1. Si, nearest-neighbor B_Si–Cr_i pair, net spin 4 μB at charge +1 and 5 μB at charge 0: HSE mass-weighted displacement ΔQ between the charge states (+1/0) 0.68 amu^½ Å, largest displacement of an atom between the charge states (+1/0) 0.04 Å
2. wurtzite GaN (space group P63mc), Fe on Ga's site next to a vacancy of Ga, net spin 6 μB at charge -2 and 5 μB at charge -3, in a metastable form at charge -3: r²SCAN (remark: the spin is unsure) mass-weighted displacement ΔQ between the charge states (-2/-3) 1.40 amu^½ Å, largest displacement of an atom between the charge states (-2/-3) 0.08 Å
3. alpha-Al2O3 (space group R-3c), Si on Al's site next to interstitial H, net spin 0 μB at charge +2 and 1 μB at charge +1: HISS (remark: it has rearranged away from the named sites; one charge is never the lowest (negative U); the pair isn't bound at some charges) mass-weighted displacement ΔQ between the charge states (+2/+1) 2.18 amu^½ Å, largest displacement of an atom between the charge states (+2/+1) 1.02 Å
4. HfZrO4 (space group Pc), point defect Fe_Hf, net spin 5 μB at charge -1 and 4 μB at charge -2: HSE mass-weighted displacement ΔQ between the charge states (-1/-2) 1.64 amu^½ Å, largest displacement of an atom between the charge states (-1/-2) 0.17 Å
5. AlN, nearest-neighbor C_N–V_Al pair, net spin 0 μB at charge 0 and 1 μB at charge -1, in a metastable form at charge -1: r²SCAN (remark: it has rearranged away from the named sites; one charge is never the lowest (negative U); the same atoms are lower as another defect) mass-weighted displacement ΔQ between the charge states (0/-1) 1.13 amu^½ Å, largest displacement of an atom between the charge states (0/-1) 0.11 Å
6. m-HfO2, nearest-neighbor C_O–La_Hf pair, on the O site with 3 Hf neighbours at a mean 2.08 Å, net spin 0 μB at charge +3 and 1 μB at charge +2: HISS (remark: it has rearranged away from the named sites) mass-weighted displacement ΔQ between the charge states (+3/+2) 2.68 amu^½ Å, largest displacement of an atom between the charge states (+3/+2) 0.20 Å
7. 3C-SiC (space group F-43m), vacancy of C, net spin 1 μB at charge +1 and 0 μB at charge 0: DD-r2SCAN mass-weighted displacement ΔQ between the charge states (+1/0) 1.91 amu^½ Å, largest displacement of an atom between the charge states (+1/0) 0.16 Å
8. HfSiO4 (space group I41/amd), Sb on Hf's site, net spin 1 μB at charge 0 and 0 μB at charge -1: HSE (remark: one charge is never the lowest (negative U)) mass-weighted displacement ΔQ between the charge states (0/-1) 1.73 amu^½ Å, largest displacement of an atom between the charge states (0/-1) 0.10 Å